Simulation summary

amorphous In-Ga oxide (In:Ga = 1:5), O vacancy with one H 3.9 Å away (charge 0; as H on metal; the missing O was bonded to 1 In and 2 Ga; the metals nearest to the vacant site are Ga at 1.8 Å, In at 1.8 Å, Ga at 2.3 Å, In at 3.3 Å and Ga at 3.5 Å) | HSE06 hybrid DFT (remark: not checked against measurements; a learned potential made the glass; a separate and much higher structure than the next lower charge's) | excess energy over the mean of the next higher and next lower charge states (positive means never the ground state) 2.35 eV